Simulation summary

wurtzite AlN, constrained to the GaN lattice / GGA-PBEsol / static dielectric constant κ 9.6; vs experiment: unstrained AlN (P63mc): static permittivity = 9 (approximate)